Calculated properties

- LuSeO3F [P-1], -0.5% biaxial strain in the (001) plane: PBEsol conduction-band effective mass 1.71 m_0
- HfV2N [No. 65], on the lattice of HfTi2N: PBEsol+SOC magnetic moment per atom 0.15 Bohr magnetons per atom
- O2IF [No. 9]: rev-vdW-DF2 (remark: doubtful: it relaxed to a cell whose proportions differ from the given one's by over 8%) conduction-band effective mass 0.87 m_0
- NbW2S4Se2 [No. 164]: HSE06 electronic density of states near the Fermi level (within about 0.2 eV) 0.326 states/eV per atom
- galena (lead sulfide), +0.5% biaxial strain in the (110) plane: PBEsol theoretical bandgap 0.18 eV; vs lab value: unstrained PbS (Fm-3m): band gap 0.41 eV (direct)
- NbPtCo2 [No. 38]: PET-OMat-S (machine-learned potential) minimum optical phonon frequency ω_min at the Γ point (imaginary modes negative) 90.67 1/cm
- LaCoGaSi [No. 63]: HSE06 (remark: without LO-TO splitting) highest optical phonon frequency at Γ 311 1/cm
- A15 Nb3Ge [Pm-3n]: PET-OMat-S (machine-learned potential) longitudinal acoustic velocity (polycrystalline average) 5.383 km/s, shear sound speed (polycrystalline) 2.727 km/s, θD from elastic constants 352.0 K; vs lab value: longitudinal speed of sound 5.78 km/s (300 K), transverse speed of sound 2.9 km/s (300 K), Debye temperature 304 K (A15, calorimetric, low-temperature specific heat)